Calculated properties

the LaNiZn (10-10) surface [P-62m] (top layer La, then Ni) was studied in DFT-r2SCAN, where its surface energy equals 1.2 J m-2.
the Ba2IrO4 (001) surface [I4/mmm] (top layer O, then Ba) was studied in DFT-r2SCAN, where its surface energy equals 0.4 J m-2.
the ZrGa2 (010) surface [Cmmm] (top layer Ga, then Zr) was studied in DFT-r2SCAN, where its surface energy equals 1.2 J m-2.
Within DFT-r2SCAN, the Y3Ru (010) surface [Pnma] (top layer Y, then YRu) is found to have a surface energy of 1.1 J m-2.
the Ca2Pd2Ag (011) surface [Immm] (top layer Ca, then Pd) was studied in DFT-r2SCAN, where its surface energy equals 1.0 J m-2.
Within DFT-r2SCAN, the (10-2) surface of Pb2NbO2(SeO3)2Cl [P21] (ending in O (out of OSe) over Se (out of OSe) and O) is found to have a surface energy of 0.3 J m-2.
Within r²SCAN+U, a (01-12) slab of tusionite (MnSn(BO3)2) (top layer half a layer of O, then half a layer of B2O2, half a layer of O and MnSn) is found to have a surface energy of 1.0 J m-2.
the Mn4Co5Ga (001) surface [P4/mmm] (top layer half a layer of Ga, then Co) was studied in DFT-r2SCAN, where its surface energy equals 2.0 J m-2.
the Cr2Te4O11 (001) surface [P2_1/c] (top layer O, then O and Te) was studied in r²SCAN+U, where its surface energy equals 0.9 J m-2.
The (001) surface of Ru2O5 [C2/c] (ending in O over O) was studied in DFT-r2SCAN, where its surface energy equals 1.4 J m-2.
the WOF3 (001) surface [P2_12_12_1] (top layer half a layer of F, then W, OF, OF, W, 4 F and W) was studied in r²SCAN+U, where its surface energy equals 0.4 J m-2.
Within DFT-r2SCAN, the (100) surface of LaNi2As2 [P4/nmm] (ending in LaNi2As2 over LaNi2As2) is found to have a surface energy of 1.0 J m-2.
the rock-salt ZnSe (210) surface (top layer ZnSe, then ZnSe) was studied in DFT-r2SCAN, where its surface energy equals 0.3 J m-2. In experiments on ZnSe (F-43m), the surface energy is 0.6 J/m² ((110) face, fracture energy, fracture experiments).
Within r²SCAN+U, the NiF3 (10-11) surface [R-3] (top layer half a layer of Ni, then F) (remark: The electron affinity lies outside the usual range, so it may be wrong) is found to have a surface energy of 0.8 J m-2.
the YIrF7 (100) surface [P2_1/c] (top layer F, then F) was studied in DFT-r2SCAN, where its surface energy equals 0.3 J m-2.
Within DFT-r2SCAN, the (101) surface of SrGe2 [Pnma] (ending in SrGe2 over Ge) is found to have a surface energy of 0.6 J m-2.
the C24H26Cd2N4O10 (-111) surface [P-1] (top layer H, then 2 H) was studied in r²SCAN+rVV10, where its surface energy equals 0.3 J m-2.
Within DFT-r2SCAN, the La2CuSbS6 (11-1) surface [P2_1/c] (top layer half a layer of S, then La) is found to have a surface energy of 0.5 J m-2.
the CaCoSi (001) surface [P4/nmm] (top layer Ca, then Si) was studied in r²SCAN+rVV10, where its surface energy equals 0.5 J m-2.
Within DFT-r2SCAN, the NbSi (010) surface [Cmcm] (top layer Nb, then Si) is found to have a surface energy of 1.8 J m-2.
Within DFT-r2SCAN, the MgTeO4 (001) surface [P2/c] (top layer O, then O and MgTe) is found to have a surface energy of 1.5 J m-2.
Within r²SCAN+rVV10, the (101) surface of Ba8Sb4H2O [I4/mmm] (ending in half a plane of BaO over Ba) is found to have a surface energy of 0.6 J m-2.
the NiHfF6 (210) surface [Fm-3m] (top layer F (out of NiHfF4), then half a layer of F, NiHfF3 (out of NiHfF4) and 2 F) was studied in r²SCAN+U, where its surface energy equals 0.7 J m-2.
the ZrMo2O8 (010) surface [Pmn2_1] (top layer half a layer of O, then O, Mo, 2 O, Zr, half a layer of O and O) was studied in DFT-r2SCAN, where its surface energy equals 0.6 J m-2.